the silicon precursor trisilylamine on pristine GaN(10-10) (coverage 1.01 per nm², reacted: split into Si3NH7 (on N) and 2 × H (on Ga), 2 Si-H bonds opened) was studied in ωB97M-V//r2SCAN+rVV10 (remark: not checked against measurements; other products may be lower), where its ΔE_ads, reactive, from the gas phase (exothermic < 0) equals -5.44 eV. Within ωB97M-V//r2SCAN+rVV10, NO/Si0.5Ge0.5(100) with OH bonded to the dimer Si and H bonded to the dimer Ge, alternating from side to side along the row (coverage 0.82 per nm², reacted: its N on 1 Ge and 1 Si, inserted into a surface bond, and in the surface 1 Ge-Si bond opened) (remark: not checked against measurements; one random arrangement of the alloy; other products may be lower) is found to have a ΔE_ads, reactive, from the gas phase (exothermic < 0) of -1.30 eV. Si2Cl6 adsorbed on bare Ti(0001) (coverage 0.84 per nm², reacted: split into Si2 (on Ti) and 6 × Cl (on Ti), 6 Si-Cl bonds opened) was studied in rev-vdW-DF2 (remark: the same calculation in r2SCAN+rVV10 missed its lab check; the program warned about an electronic state; other products may be lower), where its ΔE_ads, reactive, from the gas phase (exothermic < 0) equals -13.83 eV. adsorbed methanol on the bare (110) surface of niobium (coverage 0.81 per nm², reacted: split into CH3O (on Nb) and H (on Nb), 1 O-H bond opened) was studied in r2SCAN+rVV10 (remark: this method missed its lab check; other products may be lower), where its ΔE_ads, reactive, from the gas phase (exothermic < 0) equals -2.94 eV. Within r2SCAN+rVV10, Cl2 on Ge(100)-(2×1) where every dimer carries one OH on one atom and one H on the other, the OH always on the same side of the row (coverage 0.78 per nm², reacted: split into Cl (on Ge) and Cl (unbound), 1 Cl-Cl bond opened) (remark: not checked against measurements; other products may be lower) is found to have a ΔE_ads, reactive, from the gas phase (exothermic < 0) of -3.22 eV. SiH2I2 adsorbed on bare rutile TiO2(110) (coverage 0.87 per nm², reacted: split into SiH2I (on O and Ti) and I (on Ti), 1 I-Si bond opened) was studied in HSE06-D3//r2SCAN+rVV10 (remark: not checked against measurements; depends on the slab's thickness; other products may be lower), where its ΔE_ads, reactive, from the gas phase (exothermic < 0) equals -2.66 eV. Within rev-vdW-DF2//r2SCAN+rVV10, HBr adsorbed on the clean m-ZrO2(001) surface (coverage 0.93 per nm², reacted: split into Br (on Zr) and H (on O), 1 Br-H bond opened) (remark: not checked against measurements; the surface is metastable, as it has a lower form) is found to have a ΔE_ads, reactive, from the gas phase (exothermic < 0) of -2.59 eV. Within r2SCAN+rVV10, adsorbed SiH2I2 on fluorinated bixbyite-phase Y2O3(111) with a bridging F density of 3.1 nm⁻² (coverage 0.52 per nm², reacted: split into SiH2I (on O and Y) and I (on Y), 1 I-Si bond opened) (remark: not checked against measurements; other products may be lower) is found to have a ΔE_ads, reactive, from the gas phase (exothermic < 0) of -3.36 eV. SiF4 adsorbed on bare bixbyite In2O3(111) (coverage 0.56 per nm², reacted: split into SiF3 (on O) and F (on In), 1 Si-F bond opened) was studied in ωB97M-V//r2SCAN+rVV10 (remark: not checked against measurements; other products may be lower), where its ΔE_ads, reactive, from the gas phase (exothermic < 0) equals -2.00 eV. Within HSE06-D3//r2SCAN+rVV10, CF2 adsorbed on α-quartz SiO2(10-10) with 7.6 vicinal silanols per nm² (coverage 0.76 per nm², reacted: CHOF2 (with OH from the surface, on Si)) (remark: the same calculation in r2SCAN+rVV10 missed its lab check; other products may be lower) is found to have a ΔE_ads, reactive, from the gas phase (exothermic < 0) of -1.18 eV. SiMe3Cl adsorbed on hydroxylated α-Al2O3(1-102), with 4.1 terminal OH and 4.1 bridging OH per nm² (coverage 0.82 per nm², reacted: split into SiC3H9 (on O) and Cl (on Al), 1 Si-Cl bond opened) was studied in rev-vdW-DF2//r2SCAN+rVV10 (remark: not checked against measurements; other products may be lower), where its ΔE_ads, reactive, from the gas phase (exothermic < 0) equals -1.51 eV. HBr on clean TiC(100) (coverage 0.82 per nm², reacted: split into Br (on Ti) and H (on C), 1 Br-H bond opened) was studied in vdW-DF2 (remark: the same calculation in r2SCAN+rVV10 missed its lab check; other products may be lower), where its ΔE_ads, reactive, from the gas phase (exothermic < 0) equals -1.79 eV. Within r2SCAN+rVV10, MoF6 adsorbed on hydroxylated monoclinic HfO2(001), with 7.6 bridging OH per nm² (coverage 0.95 per nm², reacted: split into MoOF5 (with O from the surface, on Hf) and F (on Hf), 1 Mo-F bond opened) (remark: not checked against measurements; other products may be lower) is found to have a ΔE_ads, reactive, from the gas phase (exothermic < 0) of -2.99 eV. Within RPBE-D3//r2SCAN+rVV10, AlEt3 adsorbed on Si(100)-(2×1), with one F on each dimer atom (coverage 0.85 per nm², reacted: split into AlC4H10F (with F from the surface, on F) and C2H5 (on Si), 1 Al-C bond opened) (remark: not checked against measurements; counts from the monomer, though the vapour can be largely dimers; other products may be lower) is found to have a ΔE_ads, reactive, from the gas phase (exothermic < 0) of -1.99 eV. Within r2SCAN+rVV10, SiH2(NEt2)2 adsorbed on bare Ta(110) (coverage 0.81 per nm², reacted: split into SiC8H21N2 (on Ta) and H (on Ta), 1 Si-H bond opened) (remark: this method missed its lab check; other products may be lower) is found to have a ΔE_ads, reactive, from the gas phase (exothermic < 0) of -4.12 eV. HCOOH on wurtzite ZnO(0001) hydroxylated with 5.6 bridging OH per square nanometre (coverage 0.92 per nm², reacted: split into OH (on Zn) and CHO (on O and Zn), 1 C-O bond opened) was studied in rev-vdW-DF2//r2SCAN+rVV10 (remark: not checked against measurements; the slab has an unscreened polarization field; other products may be lower), where its ΔE_ads, reactive, from the gas phase (exothermic < 0) equals -1.91 eV. ClF3 on a (2×1)-O overlayer at threefold hollows on W(110), θ_O = 1/2 ML (coverage 0.88 per nm², reacted: split into Cl (on W) and 3 × F (on W), 3 Cl-F bonds opened) was studied in vdW-DF2 (remark: not checked against measurements), where its ΔE_ads, reactive, from the gas phase (exothermic < 0) equals -10.94 eV. Within rev-vdW-DF2//r2SCAN+rVV10, SiH2Cl2 on clean GaSb(110) (coverage 0.63 per nm², reacted: split into SiH2Cl (on Sb) and Cl (on Ga), 1 Si-Cl bond opened) (remark: the same calculation in r2SCAN+rVV10 missed its lab check; other products may be lower) is found to have a ΔE_ads, reactive, from the gas phase (exothermic < 0) of -0.77 eV. Hf(NEtMe)4 adsorbed on hydroxylated rutile SnO2(110), with 4.7 terminal OH and 4.7 bridging OH per nm² (coverage 0.58 per nm², reacted: HfC12H33N4 (with H from the surface, on O)) was studied in rev-vdW-DF2//r2SCAN+rVV10 (remark: not checked against measurements; depends on the slab's thickness; other products may be lower), where its ΔE_ads, reactive, from the gas phase (exothermic < 0) equals -1.93 eV. InMe3 adsorbed on bare WC(0001), ending in W (coverage 1.14 per nm², reacted: split into InCH3 (on W) and 2 × CH3 (on W), 2 In-C bonds opened) was studied in vdW-DF2 (remark: the same calculation in r2SCAN+rVV10 missed its lab check), where its ΔE_ads, reactive, from the gas phase (exothermic < 0) equals -3.02 eV. W(CO)6 on clean AlN(10-10) (coverage 1.08 per nm², reacted: split into WC6O5 (on Al and N) and O (on Al), 1 C-O bond opened) was studied in ωB97M-V//r2SCAN+rVV10 (remark: not checked against measurements; other products may be lower), where its ΔE_ads, reactive, from the gas phase (exothermic < 0) equals -6.24 eV. Within ωB97M-V//r2SCAN+rVV10, SiH2I2 on clean In0.5Ga0.5As(110) (coverage 0.69 per nm², reacted: split into SiH2I (on As) and I (on In), 1 I-Si bond opened) (remark: the same calculation in r2SCAN+rVV10 missed its lab check; the alloy is an ordered stand-in; other products may be lower) is found to have a ΔE_ads, reactive, from the gas phase (exothermic < 0) of -1.96 eV. Within r2SCAN+rVV10, SiH2(NEt2)2 adsorbed on bare Cu2O(111) (coverage 0.81 per nm², reacted: split into SiC8H21N2 (on Cu and O) and H (on Cu), 1 Si-H bond opened) (remark: not checked against measurements; other products may be lower) is found to have a ΔE_ads, reactive, from the gas phase (exothermic < 0) of -3.21 eV. Within RPBE-D3//r2SCAN+rVV10, HBr on an a-Si3N4 slab with 4.3 F and 4.3 NH groups per nm² (coverage 0.86 per nm², reacted: split into Br (unbound) and H (on N), 1 Br-H bond opened) (remark: not checked against measurements; one small patch, and a learned potential made the glass; the surface is metastable, as it has a lower form; other products may be lower) is found to have a ΔE_ads, reactive, from the gas phase (exothermic < 0) of -0.51 eV.